Simulation summary

## VRhSb (F-43m), at 2.5 GPa
r2SCAN+rVV10 results
magnetization M: 0.33 μB/atom

## MoAu6Al (P4/mmm)
PBEsol results
remark: not the ground state
magnetization M: 0.27 μB/atom